Simulation summary

Mg₂SeI₂ [R3̄m], nanosheet, 1-layer slab; HSE06+D3; energy of cleavage 0.16 J m⁻²
ordered Cd₀.₃₇₅Zn₀.₆₂₅S₀.₅Se₀.₅ [P3m1], Znᵢ×, vs. pure elements, 48 atoms/cell; N12 (remark: doubtful: it includes the strain energy of another functional's geometry); E_form 1.86 eV
Ba₂PtPdGa₆ [R3̄m]; r²SCAN; average volume per atom 22.4 Å3/atom
SrAu₂Cu [R3̄m], (112̄0) facet, film thickness 11.1 Å; HSE (remark: doubtful: it includes the strain energy of another functional's geometry); E_surf 0.76 J m⁻²
sodalite-type tetracalcium trialuminate, Na(Al), 1-in-12 replacement; HSE; computed max. energy gap near EF 3.756 eV; computed ε(lowest unoccupied) − ε(highest occupied) 1.184 eV; M_tot per cell 2 Bohr magnetons; maximum site-projected spin moment 0.421 Bohr magnetons
Al₂BP₂As [P3m1], Pb(Al) (site 4 of 4), 1-in-16 replacement; HSE; energy of substitution 3.34 eV
Au₂Ag₃Pd₅Sn₂ [Cm]; HSE; density of states N(E) averaged over approximately EF ± 0.4 eV 0.279 states/eV per atom
Sn5Ge7 [P3m1], neutral Cu interstitial, 36-atom cell, Sn-rich; LDA (remark: doubtful: it includes the strain energy of another functional's geometry); E_form 1.24 eV
La₅NS₄ [R3̄m], (100) facet, film thickness 13.6 Å; r2SCAN+D3(BJ); density of states N(E) averaged over approximately EF ± 0.2 eV 0.504 states/eV per atom
Ba₄PdCuZn₂ [P6̄m2], Li(Zn) (next to 3 Pd), 1-in-8 replacement; HSE; energy of substitution 0.38 eV
MnCoGa [I4mm], (100) facet, film thickness 4.4 Å; r²SCAN; magnetization M 1.80 μB per atom
Cs₂CeI₃Br₃ [P1]; PBEsol+U; computed energy gap 1.16 eV
orthorhombic BeSiN2 [Pna21], Ag substituting for Be, 1 in 8; r²SCAN; M_tot per cell 1 Bohr magnetons; maximum site-projected spin moment 0.293 Bohr magnetons
Zr₄SnSe₁₀, Sc(Zr) (site 1 of 2) in a sheet, with 25% scandium; GGA-PBEsol; WF 5.97 eV
WRh3 [P63/mmc], Mo substituting for W, 1 in 6; HSE; energy of substitution 0.19 eV
ordered Hf₀.₇₅Zr₀.₂₅S₁.₅Se₀.₅ [P3m1], Zr(Hf)× (site 3 of 3), supercell of 36 atoms; mBEEF; computed max. energy gap near EF 0.952 eV; computed ε(lowest unoccupied) − ε(highest occupied) 0.952 eV
LaPdCuSn2 [P4/nmm], (100) surface, 4.5 Å film; HISS (remark: doubtful: it includes the strain energy of another functional's geometry); E_surf 1.08 J m⁻²
Ti3Mo2Pt [Cmmm], (010) surface, 6.6 Å film; GGA-PBEsol; density of states N(E) averaged over approximately EF ± 0.2 eV 1.168 states/eV per atom
Hg₂SiTe₄ [I4̄2m], (101) facet, film thickness 16.7 Å; HSE; computed smallest direct gap 1.804 eV
HfTaW₂Si₂ [Fmm2]; HSE; formation energy per atom -0.38 eV atom⁻¹
TiMoC [R3m], (112̄0) facet, film thickness 6.0 Å; HISS (remark: doubtful: it includes the strain energy of another functional's geometry); E_surf 3.34 J m⁻²
KCdAs [P4/nmm], (100) facet, film thickness 11.3 Å; HSE; mean distance to the closest neighbouring atom 2.960 angstrom; slab thickness between the outermost nuclei 9.302 angstrom; minimum nearest-neighbour distance 2.617 angstrom
L12 TaIr₃ [Pm3̄m], (311) facet, film thickness 7.0 Å; GGA-PBEsol; E_surf 3.73 J m⁻²
Hf₂Zn₂Ga [Cmmm], (110) facet, film thickness 8.0 Å; optB88-vdW; density of states N(E) averaged over approximately EF ± 0.2 eV 0.850 states/eV per atom
titanium diboride (TiB₂) [P3̄m1]; LDA; density of states N(E) averaged over approximately EF ± 0.4 eV 0.138 states/eV per atom
Y₅GeTe₄ [I4/m], (001) facet, film thickness 9.0 Å; r²SCAN; E_surf 0.49 J m⁻²
SrRh2P2 [P3221], Ru substituting for Rh (site 2 of 2), 1 in 12; GGA-PBEsol; computed ε(lowest unoccupied) − ε(highest occupied) 0.000 eV
WMo4Ge10 [Fmmm], (001) surface, 11.7 Å film; GGA-PBEsol; WF 4.35 eV
BaMg₅Au₂ [Immm], (100) facet, film thickness 10.8 Å; LDA; density of states N(E) averaged over approximately EF ± 0.2 eV 0.555 states/eV per atom
nickel diselenide (NiSe₂) [I4₁/amd], (001) facet, film thickness 9.7 Å; r²SCAN; mean distance to the closest neighbouring atom 2.345 angstrom; slab thickness between the outermost nuclei 8.800 angstrom; minimum nearest-neighbour distance 2.318 angstrom
Ba4CaAg [P4/mmm], (110) surface, 8.7 Å film; HSE; WF 2.33 eV
MgRh₃In₂ [P3̄m1]; GGA-PBEsol; average volume per atom 15.7 Å3/atom